Simulation summary

| Compound | Space group | Functional | Theoretical band gap [eV] |
|---|---|---|---|
| Mn7As4 | P-6m2 | r²SCAN | 0.0 |